{"formula": "hexagonal zirconium tantalum nitride (ZrTaN2)", "sg": "P-6m2", "xc": "WC", "formation energy from the elements [eV per atom]": -1.59}